First-principles data

1. reaction Mo(PhEt)2* + O* → Mo(PhEt)* + cyclo[C(CH2CH3)(O)CHCHCHCHCH]* on Mo(110) precovered with 4.6 O per nm², 1.75 nm² cell, PhEt: ethylbenzene: harmonic transition-state theory on rev-vdW-DF2 (remark: this method missed its lab check on clean surfaces' barriers; only an estimate, as no saddle converged; may be too fast, as any rise to the separated fragments isn't counted) log10 of the forward rate constant in s⁻¹ (200 °C, per site at unit coverages) -0.7, log10 of the forward rate constant in s⁻¹ (300 °C, per site at unit coverages) 1.6, log10 of the forward rate constant in s⁻¹ (400 °C, per site at unit coverages) 3.3
2. amorphous indium-zinc oxide (1:5 In:Zn), Zn atom (bonded to 4 O; 3.06 Å from the defect) at an O vacancy holding two H (charge +2; as one H on metal and a hydroxyl; the missing O was bonded to 1 In and 3 Zn; nearest metals Zn at 1.9 Å, Zn at 2.2 Å, In at 2.3 Å, Zn at 2.8 Å and Zn at 3.1 Å): HSE06 on r²SCAN geometries (remark: such values missed their lab check; a learned potential made the glass) quadrupole coupling C_Q of ⁶⁷Zn 18.9 MHz
3. the fourth transition state in the aqueous cleavage of the Zr-O bond of Zr(OH)3-OZr(OH)3 (a cluster model of ZrO2) by HF2⁻, 3 further explicit waters, etchant at 1 mol/L, a path on which the metal first binds the new group; at this point: 2 H transfers: ωB97M-V/SMD//B3LYP-D4 Zr-O Wiberg bond order (bond to the leaving group) 0.27, intrinsic atomic orbital charge on the central Zr 1.78 e, intrinsic atomic orbital charge on the leaving O -0.77 e
4. Se⁺ production in the gas phase through e⁻ + SeF → Se⁺ + F + 2e⁻: ωB97M-V//ωB97X-D3(BJ) (remark: not checked against measurements) thermochemical threshold energy at 0 K 13.15 eV